Simulation summary

HSE06 gives Ba<sub>5</sub>Mo<sub>3</sub>S<sub>11</sub> in Aem2, no. 39 a calculated bandgap of 1.03 eV.

HSE06+D3 predicts that Ag<sub>2</sub>CdSiTe<sub>3</sub>S in Cm, no. 8 has a calculated bandgap of 1.30 eV.